When BiAl2Te4 (P4/nnc) is calculated with r2SCAN, the ε∞ is 8.73, the lowest zone-center optical phonon frequency is 26 cm^-1, the ω_max(Γ) with LO–TO splitting is 368 cm^-1, the ω_min of the polar optical modes is 37 cm^-1 and the birefringence in the static limit is 1.44.